Simulation summary

crystal  symmetry  system  method  result
CuGaSeTe  -  atomically thin sheet  PBEsol  density of states within about 0.2 eV of the Fermi level 0.524 states/eV per atom; mean in-plane Young's modulus of the sheet 30.08 N/m
NbAg  No. 129  +0.5% biaxial strain in the (001) plane  PBEsol  density of states within about 0.2 eV of the Fermi level 0.798 states/eV per atom; mean Fermi velocity 3.915 10⁵ m/s; energy relative to the unstrained cell 0.715 meV/atom; mean in-plane stress, positive in tension 1.211 GPa
Li3In  No. 225  -  LAK  density of states within about 0.2 eV of the Fermi level 0.365 states/eV per atom; mean Fermi velocity 9.320 10⁵ m/s
C11b NbSi2  I4/mmm  +0.5% biaxial strain in the (001) plane  PBE  density of states within about 0.2 eV of the Fermi level 0.322 states/eV per atom; mean Fermi velocity 6.614 10⁵ m/s; energy relative to the unstrained cell 0.677 meV/atom; mean in-plane stress, positive in tension 1.616 GPa
ordered TiSi0.5Ge0.5  No. 47  -  r2SCAN  density of states within about 0.2 eV of the Fermi level 0.533 states/eV per atom; mean Fermi velocity 3.990 10⁵ m/s
Sc2V  No. 187  -  PBEsol  density of states within about 0.2 eV of the Fermi level 1.113 states/eV per atom; mean Fermi velocity 2.503 10⁵ m/s; spin polarisation near the Fermi level -44.19 %; largest spin moment on one atom 0.942 μB
NaSnHBr2  P4/mmm  -  PBE  density of states within about 0.2 eV of the Fermi level 0.173 states/eV per atom
HfIr3  No. 221  -  PBE  density of states within about 0.2 eV of the Fermi level 0.721 states/eV per atom; mean Fermi velocity 4.804 10⁵ m/s; shear modulus (Hill average) 157.2 GPa; Young's modulus (Hill average) 397.3 GPa; elastic constant C11 418.4 GPa; elastic constant C12 210.5 GPa